Computed values

According to Boltzmann equation in r²SCAN+rVV10, SnMgAsP (space group I212121) has a wave-like tunneling fraction of the lattice thermal conductivity at 300 K from the Boltzmann transport equation with r2SCAN of 0.64 %, a ratio of κL in the most conductive direction to that in the least conductive at 300 K (Boltzmann transport, r²SCAN) of 1.07, a lattice contribution to the thermal conductivity along the least conducting axis at 300 K, calculated by solving the BTE with the r²SCAN functional of 12.28 W/m·K, a r2SCAN Boltzmann-equation mean phonon linewidth relative to frequency at 300 K of 0.84 % and an isotropic average of the lattice thermal conductivity tensor at 300 K (Boltzmann transport, r2SCAN meta-GGA) of 12.75 W/m·K. According to r²SCAN+rVV10, Ba4KO5 (011) (space group Immm) has a surface energy γ of 0.58 J/m². At the r2SCAN level, ZrNdH4 (space group P4/mmm) shows a V/N of 11.2 Å^3/atom. According to HSE06, AgBaP (space group P63/mmc) has a calculated direct band gap of 1.18 eV. At the G0W0@r²SCAN level, Mo2Nb3 (space group I4/mmm) shows a τe at 2 eV (G₀W₀) of 14.5 fs, an inelastic mean free path (IMFP) of 2 eV electrons from G₀W₀ of 8.8 nm, an inelastic mean free path (IMFP) of 5 eV electrons from G₀W₀ of 1.0 nm, a quasihole lifetime at 2 eV from one-shot GW of 4.8 fs and a hot-hole inelastic mean free path λh at 2 eV from one-shot GW of 1.4 nm. At the r²SCAN+rVV10 level, WHfSi (001) (space group Pnma) shows an E_vac − EF of 4.44 eV. At the r2SCAN level, the (321) surface of tetragonal Fe2B (space group I4/mcm) shows a surface energy γ of 2.89 J/m². At the r2SCAN level, columbite-type magnesium metavanadate (space group Pbcn) shows a B0 of 149 GPa. According to r2SCAN, Co3Mn4 (space group R-3) has an E_form of -0.16 eV/atom. According to G0W0 with spin-orbit coupling, strontium pyroniobate (space group C2/m) has a calculated energy gap of 6.54 eV. Measurements on Sr2Nb2O7 (layered perovskite, Cmc21) find a band gap of 4.0 eV. At the r2SCAN level, WUO5 (space group P2221) shows a B0 of 143 GPa. According to HSE06, osmium tetraphosphide (space group C2221) has a calculated direct band gap of 1.78 eV. When OsP4 (h, triclinic, P-1) is measured, the band gap is 0.6 eV (powder, 450 to 500 K, thermal gap, twice the resistivity activation energy, resistivity vs temperature).